Simulation summary

- O interstitial in an amorphous In-Zn mixed oxide (In:Zn = 5:1 by moles of metal), charge -2, as an oxide ion, with O bonded to In at 2.15 Å, In at 2.24 Å, In at 2.25 Å, In at 2.36 Å: r²SCAN (remark: a learned potential made the glass) highest harmonic wavenumber of the defect with the host atoms frozen 521 cm^-1, Bader charge on that O atom -1.30 e
- one added water molecule (whole or as two hydroxyls) in amorphous InGaZnO4 (cooled at 270 K/ps), charge 0, as two hydroxyls, with O bonded to Ga at 2.04 Å, In at 2.15 Å, In at 2.27 Å, and O bonded to Zn at 2.00 Å, In at 2.22 Å, In at 2.35 Å: r²SCAN (remark: a learned potential made the glass) highest harmonic wavenumber of the defect with the host atoms frozen 2870 cm^-1, mean q$_{Bader}$ of that O -1.30 e
- F_O in amorphous In-Ga-Zn-O (In:Ga:Zn = 2:1:3), q = +1, In–F–In bridging fluoride, bond lengths 2.08 and 2.22 Å: r²SCAN (remark: a learned potential made the glass) highest harmonic wavenumber of the defect with the host atoms frozen 447 cm^-1, Bader charge on that F atom -0.79 e
- one added water molecule (whole or as two hydroxyls) in amorphous In-Zn oxide (In:Zn = 1:1), charge 0, as two hydroxyls, with O bonded to Zn at 1.98 Å, Zn at 2.08 Å, In at 2.32 Å, and O bonded to Zn at 2.03 Å, Zn at 2.03 Å, In at 2.24 Å: r²SCAN (remark: a learned potential made the glass) highest harmonic wavenumber of the defect with the host atoms frozen 3577 cm^-1, mean q$_{Bader}$ of that O -1.27 e
- one added water molecule (whole or as two hydroxyls) in amorphous In-Ga-Zn oxide (In:Ga:Zn = 2:3:1), charge 0, as two hydroxyls, with O bonded to Ga at 2.03 Å, In at 2.29 Å, In at 2.57 Å, and O bonded to Zn at 2.08 Å, In at 2.16 Å, Ga at 2.28 Å: r²SCAN (remark: a learned potential made the glass) highest harmonic wavenumber of the defect with the host atoms frozen 3462 cm^-1, mean q$_{Bader}$ of that O -1.28 e
- F_O in amorphous In-Ga-Zn-O (In:Ga:Zn = 1:2:1), charge -1, as a fluoride ion, with two electrons trapped near it, with F bonded to Ga at 2.01 Å, Ga at 2.17 Å, Zn at 2.49 Å: r²SCAN (remark: a learned potential made the glass; in a larger cell the conduction band may take its electrons) highest harmonic wavenumber of the defect with the host atoms frozen 305 cm^-1, Bader charge on that F atom -0.82 e
- interstitial O in amorphous In-Ga-Zn oxide (In:Ga:Zn = 3:1:1), charge -2, as an oxide ion, with O bonded to Ga at 1.87 Å, Zn at 1.96 Å, In at 2.20 Å, In at 2.26 Å: r²SCAN (remark: a learned potential made the glass) highest harmonic wavenumber of the defect with the host atoms frozen 613 cm^-1, Bader charge on that O atom -1.30 e
- O-site N in amorphous In-Ga mixed oxide ([In]:[Ga] = 2:1), charge -1, as a nitride ion, with N bonded to Ga at 1.95 Å, In at 2.05 Å, In at 2.19 Å: r²SCAN (remark: a learned potential made the glass) highest harmonic wavenumber of the defect with the host atoms frozen 640 cm^-1, Bader charge on that N atom -1.50 e